{"compound": "thortveitite-type Lu₂Si₂O₇", "system": "+3.38% shear strain between [001] and [010]", "method": "r2SCAN+rVV10+SOC", "hole effective mass (harmonic mean over directions) [m_e]": 3.017, "strain energy per atom [meV/atom]": 3.464, "stress in shear [GPa]": 2.644}
{"compound": "Ni₃InSnS₂", "space_group": "R3̄m, no. 166", "system": "-1.5% biaxial strain in the (0001) plane", "method": "HISS", "mean atomic volume [A^3/atom]": 15.5}
{"compound": "SeO2", "space_group": "Pmc21", "system": "+0.75% biaxial strain in the (100) plane", "method": "HSE06+D3", "relative change in the (100) interplanar spacing [%]": -0.052}
{"compound": "Ba₂Ag₄Sn₃P", "space_group": "P4̄m2, no. 115", "method": "GAM", "mean atomic volume [A^3/atom]": 28.4}